Simulation summary

## ordered CdSe₀.₁S₀.₁Te₀.₈ in Cm
PET-MAD-S 1.6 (machine-learned potential) results
volume: 33.5 Å³ per atom

## ordered TiCl₁.₅Br₁.₅ in Cm
PBE+D3(BJ) results
volume: 24.8 Å³ per atom

## ordered WS₁.₇₅Te₀.₂₅ in Cm
PET-MAD-S 1.6+D3(BJ) (machine-learned potential) results
volume: 19.1 Å³ per atom

## SnPbSi4Ge6 in Cm
PET-OMat-S (machine-learned potential) results
volume: 24.6 Å³ per atom